First-principles data

Y2MnAsO8 in I-4m2, neutral O-site vacancy (next to 1 As), 36-atom cell | DFT (PBEsol) | net spin magnetic moment per cell: 6 μB | maximum spin magnetic moment on a single atom: 1.436 μB
Ga4PAsSb2 in Pmm2, neutral Ga-on-P antisite, 32-atom cell | HSE06 hybrid DFT (remark: doubtful) | net spin magnetic moment per cell: 0.000 μB
Cd2Hg8S5Se5 in Cm, Sb replacing Se (site 2 of 5), 10% Sb | r2SCAN meta-GGA (remark: doubtful) | net spin magnetic moment per cell: 0.111 μB | maximum spin magnetic moment on a single atom: 0.034 μB
NaHgBiF6 in P3, neutral F vacancy (next to 1 Bi, 8 F, 2 Hg and 1 Na), 27-atom cell | r2SCAN meta-GGA | net spin magnetic moment per cell: 1 μB | maximum spin magnetic moment on a single atom: 0.329 μB
S in P32, substitutional Co impurity (site 2 of 2), 1 in 27 | DFT-LDA | net spin magnetic moment per cell: 3 μB | maximum spin magnetic moment on a single atom: 1.843 μB
MgAl2O4 spinel in Fd-3m, Cu substituting for Mg, 25% Cu | DFT (PBEsol) | net spin magnetic moment per cell: 1 μB | maximum spin magnetic moment on a single atom: 0.610 μB
Ti2CrPt9 in P4/mmm, W substituting for Cr, 1 in 4 | r2SCAN+rVV10 (remark: doubtful) | net spin magnetic moment per cell: 11.59 μB
H4MnO2Cl2 in C2/m, neutral interstitial Cu atom, 36-atom cell | DFT (PBEsol) (remark: not the ground state) | net spin magnetic moment per cell: 19 μB | maximum spin magnetic moment on a single atom: 4.313 μB